First-principles data

Compound; System; Theory; Remark; Result
amorphous Si3N4 with 4.3 NH2 and 4.3 NH per nm²; "reaction [CHO2]* + MoO2Cl2 → Cl* + [CHO2]MoO2Cl at a full inhibitor layer of HCOOH (bound by HCOOH + NH2* → CHO2* + NH3; 4.3 per nm²), less one molecule per cell,, 1.16 nm² cell, gas at 10 Pa"; transition-state theory on optB88-vdW//r²SCAN+rVV10; "not checked against measurements; an unconfirmed saddle; its edge-sharing tetrahedra may be unusually reactive; one patch of a glass that a learned potential made; the slab has a lower form; with estimated vibrations"; log10 k_fwd (k_fwd in s⁻¹, adsorbed reactant) at 400 °C 0.5
a-SiO2 with a surface OH coverage of 4.1 per nm²; "reaction Mo(CO)6 → Mo(CO)5* + CO at a full inhibitor layer of methanesulfonic acid (bound by MeSO3H + OH* → CH3SO3* + H2O; 3.4 per nm²), surface cell area 1.45 nm², p = 10 Pa"; transition-state theory on ωB97M-V//r²SCAN+rVV10; "not checked against measurements; one patch of a glass that a learned potential made; the slab has a lower form; with estimated vibrations"; log10 k_fwd (k_fwd in s⁻¹, adsorbed reactant) at 250 °C -5.3
Ru (0001), bare; "reaction [C7H5O]* + Hf(NMe2)4 → NMe2* + [C7H5O]Hf(NMe2)3* (Hf(NMe2)4 = tetrakis(dimethylamido)hafnium) at a full inhibitor layer of benzaldehyde (bound by benzaldehyde → C7H5O* + ½ H2; 2.5 per nm²), surface cell area 1.57 nm², p = 10 Pa"; transition-state theory on optB88-vdW//r²SCAN+rVV10; "not checked against measurements; from a constrained structure, not a true saddle; with estimated vibrations"; log10 k_fwd (k_fwd in s⁻¹, adsorbed reactant) at 250 °C -13.0
Al2O3 (amorphous, 7.2 surface F per nm²); reaction SiMe3(NMe2) → SiMe3* + NMe2* (SiMe3(NMe2) = (dimethylamino)trimethylsilane), surface cell area 1.11 nm², p = 10 Pa; transition-state theory on HSE06-D3(BJ)//r²SCAN+rVV10; "r2SCAN+rVV10 missed its lab check on sticking probabilities; one patch of a glass that a learned potential made; the slab has a lower form; with estimated vibrations"; log10 k_fwd (k_fwd in s⁻¹, adsorbed reactant) at 250 °C -7.4
a-HfO2 with a surface OH coverage of 6.7 per nm²; "reaction O-H* + HfCpCl3 → O-HfCl3* + CpH (HfCpCl3 = trichloro(cyclopentadienyl)hafnium) at a full inhibitor layer of bis(dimethylamino)dimethylsilane (bound by SiMe2(NMe2)2 + H* → SiC4H12N* + C2H7N; 1.7 per nm²), surface cell area 1.19 nm², p = 10 Pa"; transition-state theory on optB88-vdW//r²SCAN+rVV10; "not checked against measurements; one patch of a glass that a learned potential made; with estimated vibrations"; log10 k_fwd (k_fwd in s⁻¹, adsorbed reactant) at 250 °C 0.9